Calculations on the (001) surface plane of BBaNO2RhSr2 (P4/nmm) with r²SCAN+rVV10 yield a surface energy γ of 0.4 J/m2.